Simulation summary

1. low-density a-InGaZnO4 (ρ = 5.24 g/cm³), O atom (bonded to 2 In and 2 Ga; 3.58 Å from the defect) at interstitial H (charge -1; as a hydroxyl; nearest metals Ga at 2.4 Å, Zn at 2.8 Å, In at 2.9 Å, Ga at 3.0 Å and Ga at 3.2 Å): r2SCAN meta-GGA (remark: such values missed their lab check; a learned potential made the glass; it may ionize in a larger cell; metals trap two of the electrons, and in HSE06 such forms are almost never as stable as charge +1; includes a lasting rearrangement of the glass) quadrupole coupling C_Q of ¹⁷O -1.93 MHz, field-gradient asymmetry η 0.79
2. isolated neutral Cd–W atom pair, projectile: Cd, target: W at rest, energy: lab frame, scattering: classical, potential: repulsive part, state: lowest found: scalar-relativistic r²SCAN (remark: not checked against measurements) nuclear stopping cross section (at 161 eV) 408 eV Å², nuclear stopping cross section (at 483 eV) 787 eV Å², nuclear stopping cross section (at 1611 eV) 1530 eV Å², nuclear stopping cross section (at 4834 eV) 2600 eV Å²
3. CH3CH2CH2CH3/Ru(10-11) adsorption system: rev-vdW-DF2 (remark: this method missed its lab check) adsorption energy (negative if bound) -0.59 eV, formation energy (against CH4(g) and H2(g)) 1.36 eV
4. gas-phase reaction Ca(dmap)2 + H2O → Ca(OH)(dmap) + Hdmap, dmap: 1-dimethylamino-2-propoxo: CCSD(T)//PBE0-D3(BJ) (remark: not checked against measurements; the saddle lies below the separated products; the reactants first form a complex; the barrier from the reactants' complex may be much higher) activation enthalpy at 298 K (one step, from separated reactants) -96.4 kJ/mol
5. the reaction star-C4* → CCC* + C* on Ir(211), star-C4: three bare carbon atoms around a fourth: harmonic transition-state theory on RPBE//rev-vdW-DF2 (remark: the surface itself rearranges) log10 of the forward rate constant in s⁻¹ (200 °C) 4.5, log10 of the forward rate constant in s⁻¹ (300 °C) 6.1, log10 of the forward rate constant in s⁻¹ (400 °C) 7.3
6. gas-phase dissociation SiMe2Cl → SiMe2 + Cl: PBE0-D3(BJ)//ωB97X-D3(BJ) (remark: not checked against measurements) bond dissociation energy at 0 K 3.97 eV
7. free-standing (110) slab of tetragonal (P42/nmc) ZrO2 with 2 cation layers, 2 O removed from each face of the 26 Å² slab cell with 2 F added for each one, indexed using cell edges of 3.6, 3.6 and 5.2 Å: LDA on r²SCAN+rVV10 geometries (remark: not checked against measurements; the film left that phase as it relaxed, and what it became depends on the search; the bare film was held to its symmetry) energy change from the bare film (per O replaced by 2 F, taking up HF and giving off H2O, negative if favorable) -3.592 eV
8. TiSi2 (titanium disilicide) (Fddd, No. 70), isolated [010] wire in vacuum, 0.81 nm in diameter,, a shortest and c longest, Ti10Si20 per period, 30 atoms in total: PBEsol on rescaled r²SCAN geometries (remark: partly reconstructed from the ideal cut; functionals differ widely on its moments) density of states at the Fermi level 0.542 states/(eV atom)
9. the gas-phase reaction Si(CH3)3(NHSi(CH3)3) + Si(OH)(NH2)3 → Si(CH3)3(OSi(NH2)3) + Si(CH3)3(NH2), second reactant: a molecular model of a silanol on nitride; surface modeled: silicon nitride: r²SCAN-D4//ωB97X-D3(BJ) (remark: not checked against measurements) activation enthalpy at 298 K (from separated reactants, singlet path) 80.0 kJ/mol
10. D011 Al3Ni: r2SCAN meta-GGA (remark: not checked against measurements) electron-phonon coupling constant λ 0.328, transport electron-phonon coupling constant λ_tr (along a) 0.305, transport electron-phonon coupling constant λ_tr (along b) 0.341, transport electron-phonon coupling constant λ_tr (along c) 0.318, logarithmic average phonon energy ω_log 23.7 meV
11. amorphous HfO2 with 6.7 OH per 100 Å² of surface, reaction O-[C3H9Si]* + MoCl5 → O-MoCl4* + [C3H9Si]Cl at a full inhibitor layer of (dimethylamino)trimethylsilane (bound by SiMe3(NMe2) + H* → SiC3H9* + C2H7N; 2.5 per nm²), surface cell area 1.19 nm², p = 10 Pa: transition-state theory on rev-vdW-DF2//r²SCAN+rVV10 (remark: not checked against measurements; an unconfirmed saddle; one patch of a glass that a learned potential made; other bonds change too; with estimated vibrations) log10 of the net rate per site in s⁻¹, ignoring competing reactions (250 °C) -11.0, log10 of the net rate per site in s⁻¹, ignoring competing reactions (400 °C) -9.0, log10 of the net rate per site in s⁻¹, ignoring competing reactions (550 °C) -7.7
12. gas-phase reaction Ge(OiPr)4 → Ge(OH)(OiPr)3 + propene: PBE0-D3(BJ) (remark: not checked against measurements) reaction enthalpy at 298 K 71.2 kJ/mol, reaction entropy at 298 K and 1 bar 200 J/(mol K)
13. MeOH adsorbed on Si(111), with one Cl on each top Si atom, associative (non-dissociative) adsorption at 0.87 nm⁻²: r²SCAN+rVV10 (remark: not checked against measurements) adsorption energy (negative if bound) -0.22 eV
14. single Li atom on freestanding monolayer 1H-MoS2 with a V_Mo defect: RPBE on r²SCAN+rVV10 geometries (remark: not checked against measurements; leaving the opening costs more) barrier to pass through the sheet from its deepest site 0.67 eV
15. amorphous Al2O3 with 7.2 OH per 100 Å² of surface, reaction [C6H6N]* + GaMe3 → Me* + [C6H6N]GaMe2 (GaMe3 = trimethylgallium) at a full inhibitor layer of aniline (bound by aniline + OH* → C6H6N* + H2O; 4.5 per nm²), surface cell area 1.11 nm², p = 10 Pa: transition-state theory on r²SCAN+rVV10 (remark: not checked against measurements; from a constrained structure, not a true saddle; one patch of a glass that a learned potential made; the slab has a lower form; with estimated vibrations) log10 of the prefactor of the reaction from the adsorbed state in s⁻¹ (250 °C) 8.5, log10 of the rate constant of the reaction from the adsorbed state in s⁻¹ (250 °C) -14.9
16. electron-attachment-induced dissociation of vapor-phase CHF=CF into C2HF⁻ and neutral F, parent molecule: 1,2-difluorovinyl radical: ωB97M-V//ωB97X-D3(BJ) (remark: not checked against measurements) thermochemical threshold energy at 0 K 2.64 eV
17. the sublimation Zr2(dmap)2(OiPr)6(s) → Zr2(dmap)2(OiPr)6(g), molecular crystal, space group P-1, 2 formula units per primitive cell, an ordered model of a disordered crystal: r²SCAN-D4//rev-vdW-DF2 (remark: the same calculation in rev-vdW-DF2 missed its lab check on differences between like compounds) static sublimation energy (no vibrations) 140.0 kJ/mol, sublimation enthalpy at 298 K (estimated as the static energy minus 2RT) 135.1 kJ/mol, D4 dispersion part of the static sublimation energy 104.4 kJ/mol
18. Cu (copper) (Fm-3m, No. 225), Ir dissolved: optB86b-vdW on r²SCAN geometries (remark: the same calculation in r2SCAN missed its lab check on differences between solutes) equilibrium activation energy of diffusion by vacancies, from its most stable site 2.52 eV
19. gas-phase dissociative electron attachment e⁻ + TaCl4(NHtBu) → TaCl4⁻ + NHtBu: ωB97M-V//ωB97X-D3(BJ) (remark: not checked against measurements; a ground state's spin is unsure) thermochemical threshold energy at 0 K 1.46 eV
20. V_O-2H complex in a-InGaZnO with In:Ga:Zn = 5:1:6: DD-PBE0 (remark: a learned potential made the glass; not checked against measurements; a larger cell would probably lower r2SCAN's barrier at some sites) standard deviation over sites of the lowest single-hop barrier (charge 0, from two H on metals to one H on metal and a hydroxyl) 0.23 eV, standard deviation over sites of the lowest single-hop barrier (charge 0, from two H on metals to H2) 0.19 eV
21. aluminum- and scandium-doped Pca2_1 HfO2 with the two dopants on 6.25% and 6.25% of the cation sites respectively and 3.12% of the O sites vacant for charge compensation, cell relaxed to zero stress, single Hf28Al2Sc2O62 SQS, all units switched together through Pbcm, oxygen penetrating the cation planes: DFT (PBEsol) (remark: not checked against measurements) switching barrier 173.3 meV per formula unit, energy of the reversed state relative to the start, with the dopants left in place 29.7 meV per formula unit, spontaneous polarization (half the charge switched along c) 76.4 μC/cm²
22. bare TiN(100), reaction [C4H9S]* + Hf(NMe2)4 → NMe2* + [C4H9S]Hf(NMe2)3 (Hf(NMe2)4 = tetrakis(dimethylamido)hafnium) at a full inhibitor layer of butanethiol (bound by BuSH → C4H9S* + ½ H2; 5.6 per nm²), 1.78 nm² cell, gas at 10 Pa: transition-state theory on optB88-vdW//r²SCAN+rVV10 (remark: not checked against measurements; from a constrained structure, not a true saddle; its electronic state is in doubt; the reference layer relaxed to a lower form; with estimated vibrations) log10 of the rate constant of the reaction from the adsorbed state in s⁻¹ (250 °C) -59.7
23. H diffusion toward the bulk at the Nb(110) surface, θ_H = 1.6 atoms/nm², lowest subsurface minimum ≤ 2.15 Å deep → lowest minimum 2.15–4.3 Å deep, tunneling excluded: RPBE + harmonic transition-state theory on rescaled rev-vdW-DF2 geometries and vibrations log10 of the rate constant in s⁻¹ (200 °C) 12.0, log10 of the rate constant in s⁻¹ (300 °C) 12.3, log10 of the rate constant in s⁻¹ (400 °C) 12.4
24. methylated a-SiO2 slab modeling SiOCH, bearing 2.8 Si-CH3 groups and 1.4 OH groups per nm², reaction tBuCOOH → O2CtBu* + H* (by O-H scission, opening one of the surface's Si-O bonds; tBuCOOH = pivalic acid), surface cell area 1.45 nm², p = 10 Pa: transition-state theory on rev-vdW-DF2//r²SCAN+rVV10 (remark: this method missed its lab check on sticking probabilities; one patch of a glass that a learned potential made; the product can fall back, so it assumes a further step that takes 1 s; the slab may have a lower form; with estimated vibrations) log10 of the net rate per site in s⁻¹, ignoring competing reactions (150 °C) -6.6, log10 of the net rate per site in s⁻¹, ignoring competing reactions (250 °C) -8.1, log10 of the net rate per site in s⁻¹, ignoring competing reactions (350 °C) -9.1, log10 of the net rate per site in s⁻¹, ignoring competing reactions (450 °C) -9.8